DFT results

CoPd3Si8 [#221] by SevenNet-0 (machine-learned potential) -> volume 16 Å³ per atom
SrTa2O6 [#12], sheared by +2.4% between the [100] and [010] axes by Hartree-Fock -> energy relative to the unstrained cell 1.529 meV/atom, shear stress 1.354 GPa
wurtzite SiC, +1.6% (11-20) biaxial strain by PET-MAD-S 1.6 (machine-learned potential) -> energy relative to the unstrained cell 8.297 meV/atom, mean in-plane stress, positive in tension 7.861 GPa
AuSbF6 [#148] by SevenNet-l3i5 (machine-learned potential) -> energy of formation -1.9 eV per atom